DFT results

Formula	Space group	System	Functional	Remark	Result
Ba₃SrBiO₆	R-3	neutral Sr vacancy, Sr-rich regime	r²SCAN	-	energy of formation 3.90 eV
AlAs	-	O migration by the interstitial mechanism, zinc-blende, charge 0	HSE	The program warned of excitonic_instability at the lowest form or on the highest hop, so an electronic state may not be the lowest	activation energy for 3D migration 1.60 eV
Ge(SO₃)₂(10-1) slab	P2₁/c	terminated by O over O and O, from the bulk band edges	r²SCAN	-	ionization energy 8.46 eV
hexagonal Li₃P	P6₃/mmc	Li vacancy, Wyckoff 4f, x = 1/3, y = 2/3, z = 0.58, chemical potentials most favourable to this defect	r2SCAN with HSE06 band edges	-	defect formation energy with E_F halfway between the VBM and CBM 0.68 eV
tetragonal rutile SnO₂	-	N at the O position	PBE0	N_O(+5) can rearrange into a lower defect; N_O(+5) may not be converged; N_O(+4) may not be converged; the host may rearrange around N_O(+4); the host may rearrange around N_O(+5)	ε(+4/+5) − E_v 0.70 eV
C	Fd-3m	Si on C's site next to interstitial H	HSE	-	pair binding energy (isolated defects minus complex) for Si_{C}⁰ + Hᵢ⁺¹ -> (Si_{C}-Hᵢ)⁺¹ 0.21 eV; pair binding energy (isolated defects minus complex) for Si_{C}⁰ + Hᵢ⁻¹ -> (Si_{C}-Hᵢ)⁻¹ -0.01 eV
ordered Mg₀.₅Cd₀.₅Te	R3m	-	r2SCAN+rVV10	-	E above hull 2 meV/atom; crystal binding energy relative to isolated atoms 2.81 eV/atom; mass density 4.79 g/cm3; spin-orbit-corrected formation energy per atom -0.762 eV/atom
Ag₃Sn₂Ge₃P₆(211) slab	I-43m	terminated by Ag over Ge₂P₂ and, on the other side, terminated by Ag over 2 Sn, P, 2 P and Ge₂P₄	r²SCAN	-	mean surface excess energy per unit area 0.79 J/m^2; mean direction-averaged surface stress (tensile positive) 1.2 N/m
NiB	Cmcm	dilute Cu solute	r²SCAN	it replaces Ni; with a chemical potential of -0.49 eV for the replaced atom	ΔH_sol (elemental solute reference) 0.84 eV
AgMgF3	R-3c	(01-12) surface, ending in F over Mg, from the bulk band edges	r²SCAN	-	ionization energy 6.36 eV
bixbyite In₂O₃	Ia-3	Zn-Al pair (Zn_{In}–Al_{In})	r²SCAN	the host may rearrange around Al_In–Zn_In(+1); the host may rearrange around Zn_In(+1)	pair binding energy (isolated defects minus complex) for Al_{In}⁰ + Zn_{In}⁺¹ -> (Al_{In}-Zn_{In})⁺¹ 0.15 eV
ZnV₂O₆	Pbcn	antisite vanadium on the Zn sublattice	r2SCAN with HSE06 band edges	further charges may be stable	no. of unpaired electrons for defect charge +3 0.00; no. of unpaired electrons for defect charge +2 1; no. of unpaired electrons for defect charge +1 2; no. of unpaired electrons for defect charge 0 3; no. of unpaired electrons for defect charge -1 4; no. of unpaired electrons for defect charge -2 5
Cu₂ZnSiTe₂S₂	C2	Si vacancy, at the allowed chemical potentials that minimize its formation energy	r2SCAN with HSE06 band edges	-	energy of formation for net charge +2 with the electron chemical potential at the VBM 1.99 eV; energy of formation for net charge +1 with the electron chemical potential at the VBM 2.47 eV; energy of formation for net charge -1 with the electron chemical potential at the VBM 3.50 eV; energy of formation for net charge -2 with the electron chemical potential at the VBM 4.10 eV; energy of formation for net charge -3 with the electron chemical potential at the VBM 5.65 eV; energy of formation for net charge -4 with the electron chemical potential at the VBM 7.55 eV
Ga2TeSe4	I4/m	N on Se's site	r2SCAN+rVV10 with HSE06 band edges	further charges may be stable	no. of unpaired electrons for defect charge 0 1; no. of unpaired electrons for defect charge -1 0.00
BaMoO₃(SeO₃)	P2₁/c	N at the O position, 4e (0.06, 0.02, 0.23), under optimal growth conditions for forming this defect	r2SCAN with HSE06 band edges	further charges may be stable	energy of formation for net charge +3 with the electron chemical potential at the VBM 0.24 eV; energy of formation for net charge +2 with the electron chemical potential at the VBM 1.37 eV; energy of formation for net charge +1 with the electron chemical potential at the VBM 2.42 eV; energy of formation for net charge 0 with the electron chemical potential at the VBM 4.39 eV; energy of formation for net charge -1 with the electron chemical potential at the VBM 6.36 eV
Cu2MgSiSe0.417S3.583	Pmn21	random alloy	r²SCAN	-	volume per atom 18.9 A^3/atom
Cu₂HgSiTe₂Se₂(111) slab	Fmm2	terminated by half a plane of Hg over Te, from the bulk band edges	HSE	-	electron affinity χ 4.18 eV
CsDyS₄	P4/nbm	Br at the S position, at the allowed chemical potentials that minimize its formation energy	r2SCAN+rVV10 with HSE06 band edges	-	defect formation energy with E_F halfway between the VBM and CBM 1.82 eV
Fe₂CoGa(100) slab	F-43m	terminated by half a plane of FeCo over FeGa	r²SCAN	-	WF 4.49 eV
La₅Si₄(100) slab	P4₁2₁2	terminated by Si over LaSi	r²SCAN	-	surface energy per unit area 0.99 J/m^2
Ag₂HgGeTe₂Se₂(100) slab	C2	terminated by Ag over Te	r2SCAN+rVV10	-	azimuthally averaged tensile surface stress 0.3 N/m
Ba₆IrO₂	C2/c	-	r2SCAN+rVV10	-	calculated energy band gap 0.00 eV
Ba₃SiO(121) slab	Imma	terminated by 2 Ba over Ba	r2SCAN+rVV10	The ionisation energy lies outside the usual range, so it may be wrong	change in distance of the outermost Ba atoms from the slab midplane on relaxation -0.25 Å
ordered Mg₀.₈Cd₀.₂Te(10-10) slab	P3m1	terminated by Mg₅Te₅ over Mg₃Cd₂Te₅, from the bulk band edges	HSE	-	ionization energy 6.04 eV